Simulation summary

* 4H-CSi, hydrogen–beryllium defect pair ($\mathrm{H_{i}}$–$\mathrm{Be_{Si}}$), 4H polytype, charge -1, on the Si site with 4 C at 1.89 to 1.90 Å, atom: Be with 1 H at 1.57 Å and 3 C at 1.79 to 1.80 Å, part of the defect: PBEsol ΔSCF on r2SCAN geometries (remark: such values missed their lab check, which had only other elements) Be 1s core-level shift with respect to Be_Si in the -2 charge state 0.93 eV